Calculations on Au12In3Ga (P4/mmm) with HSE06 yield a calculated band gap of 0.00 eV.

Calculations on tetragonal Br$_{2}$CeO$_{2}$Y (P4mm) with HSE06 yield a calculated band gap of 3.51 eV.

With HSE06, we obtain for monoclinic C$_{4}$H$_{12}$Cl$_{2}$FeO$_{4}$ (P2$_{1}$/c) a calculated band gap of 4.10 eV.

With HSE06, we obtain for tetragonal AgAu$_{2}$In (I-4m2) a calculated band gap of 0.00 eV.

With HSE06, we obtain for monoclinic Bi$_{2}$NiPdSr (P2$_{1}$/m) a calculated band gap of 0.00 eV.

Calculations on monoclinic K$_{3}$Sc$_{2}$Te$_{6}$Ti (C2/m) with HSE06 yield a calculated band gap of 1.37 eV.

With HSE06, we obtain for orthorhombic AcLiN$_{4}$Pu$_{2}$ (Cmcm) a calculated band gap of 0.50 eV.

Calculations on triclinic LuNaP$_{2}$S$_{6}$ (P-1) with HSE06 yield a calculated band gap of 3.56 eV.